Simulation summary

DFT-HSE06 gives C on Si's site near the interface of SiO2 on the polar faces of 4H-SiC (1.4 Å into the 4H-SiC from interface 2, the C face, (000-1), of 4H-SiC against SiO2, at a site bonded to 4 C) (remark: one site in one model) a net spin moment (charge state -1) of 1 μB, a length of the C atom's shortest bond, to C (charge state -1) of 1.528 Å, an intrinsic atomic orbital (IAO) charge of the C atom (charge state -1) of 0.10 e and a largest Hirshfeld spin of one atom, on C (charge state -1) of 0.58 μB.
DFT-HSE06 predicts that O-site N with added H close to the a-Al2O3/a-InGaZn4O7 interface (z = 6.4 Å into amorphous InGaZn4O7, with z = 0 at interface 1) (remark: one site in one model; its depth differs with its charge) has a net spin moment (charge state +3) of 1 μB and a largest Hirshfeld spin of one atom, on N (charge state +3) of 0.65 μB.
DFT-HSE06 predicts that interstitial-type O defect near the boundary of a SiO2 layer on Si3N4 (within amorphous Si3N4, 0.5 Å off interface 1, attached to 2 Si in charge state q = +1, to 2 Si in charge state q = -2) (remark: one site in one model) has a net spin moment (charge state 0) of 0.00 μB, a length of the O atom's shortest bond, to Si (charge state 0) of 1.613 Å and an intrinsic atomic orbital (IAO) charge of the O atom (charge state 0) of -0.91 e.
DFT-HSE06 gives an N vacancy near the interface of Si2N2O on Si(001) (0.7 Å into the amorphous Si2N2O from interface 2, at a site bonded to 3 Si) (remark: one site in one model; the defect moves or rebonds away from this site) a net spin moment (charge state -1) of 0.00 μB and a shortest distance across the vacancy, Si-Si (charge state -1) of 3.04 Å.
DFT-HSE06 predicts that a Si dangling bond (backed by three O) with added O near the interface of SiO2 on Si(001) (3.1 Å into the amorphous SiO2 from interface 1) (remark: one site in one model; the defect moves or rebonds away from this site) has a net spin moment (charge state -1) of 0.00 μB, a length of the O atom's shortest bond, to H (charge state -1) of 1.047 Å and an intrinsic atomic orbital (IAO) charge of the O atom (charge state -1) of -0.89 e.
DFT-r2SCAN predicts that an extra Na atom in silicon-rich hydrogenated amorphous silicon nitride (SiN:H) with 13% H (charge 0, mean over cells) (remark: the glass is a bond-switching model; charge or spin leaves the guest in some cells) has a net spin moment (at the start of migration) of 1 μB, a distance from Na to its nearest atom (at the start of migration) of 2.32 Å and a strain energy of the glass (at the start of migration) of 0.99 eV.
rev-vdW-DF2 on r2SCAN+rVV10 geometries gives one Br atom on free-standing monolayer 1H-WS2 with one S vacancy in the upper face (at the transition state for passing through) (remark: bonds of the sheet break open) a net spin moment of 1 μB.
DFT-HSE06 gives In vacancy with added H near the amorphous HfO2/amorphous In3GaZn2O8 interface (z = 3.2 Å into amorphous In3GaZn2O8, with z = 0 at interface 1) (remark: one site in one model) a net spin moment (charge state +2) of 2 μB, a length of the H atom's shortest bond, to O (charge state +2) of 0.975 Å, an intrinsic atomic orbital (IAO) charge of the H atom (charge state +2) of 0.38 e and a largest Hirshfeld spin of one atom, on O (charge state +2) of 0.95 μB.
r2SCAN+rVV10 gives one Ne atom on free-standing monolayer h-BN with a single B vacancy (in its physisorption well) a net spin moment of 1 μB, a size of the largest atomic moment that opposes the main one (in its PAW sphere) of 0.55 μB and a size of the largest atomic moment (in its PAW sphere) of 0.61 μB.
DFT-HSE06 gives an O vacancy near the interface of amorphous HfO2 on amorphous In2O3 (6.5 Å into the amorphous In2O3 from interface 1, at a site bonded to 4 In) (remark: one site in one model) a net spin moment (charge state +2) of 0.00 μB and a shortest distance across the vacancy, In-In (charge state +2) of 3.64 Å.
DFT-HSE06 predicts that N vacancy in the vicinity of the a-Si3N4/a-Al2O3 interface (0.2 Å from interface 2 in a-Si3N4, coordinated by 2 Al and 2 Si) (remark: one site in one model; the defect moves or rebonds away from this site) has a net spin moment (charge state +2) of 1 μB, a shortest distance across the vacancy, Si-Al (charge state +2) of 2.58 Å and a largest Hirshfeld spin of one atom, on Al (charge state +2) of 0.23 μB.
DFT-HSE06 predicts that near-interface V_O in a Hf0.5Zr0.5O2/SiO2/Si(001) heterostructure (4.7 Å into the amorphous Hf0.5Zr0.5O2 from interface 3, the second interface of SiO2 with Hf0.5Zr0.5O2, at a site bonded to 2 Hf + 1 Zr) (remark: one site in one model) has a net spin moment (charge state +2) of 0.00 μB and a shortest distance across the vacancy, Zr-Hf (charge state +2) of 4.04 Å.